Simulation summary

Crystal & System & Functional & Remark & Result \\
\hline
Al-terminated θ-CuAl2(001) precovered with 2.2 acac per nm², with AlCl3 adsorbed & 1.83 nm² cell, acac: acetylacetonate & rev-vdW-DF2 & the surface itself rearranges; the layer rearranges into a lower form than its reference & nearest-neighbour distance from adsorbate Al to surface Al 2.58 Å; shortest Cl–Al bond length between adsorbate and surface 2.43 Å; longest intra-adsorbate Al-Cl bond length 2.34 Å \\
Al(iPr-amd)(C$_2$H$_5$) fragment adsorbed on Al-terminated NiAl(100) & iPr-amd: N,N'-diisopropylacetamidinate & rev-vdW-DF2 & - & nearest-neighbour distance from adsorbate Al to surface Al 2.51 Å; shortest C–Al bond length between adsorbate and surface 2.07 Å; shortest N–Al bond length between adsorbate and surface 2.01 Å; longest intra-adsorbate Al-C bond length 2.52 Å; length of the longest C-C bond within the adsorbed species 1.54 Å; r(Al–N) within the adsorbate 1.99 Å \\